Calculated properties

Q: What does r2SCAN give for an extra Co atom in amorphous Hf2Si2O5N2 (charge +2, mean over cells' lowest sites) (remark: a learned potential made the glass)?
A: The q_Bader(Co) is 1.30 e and the net magnetic moment (spin) is 3 μ_B.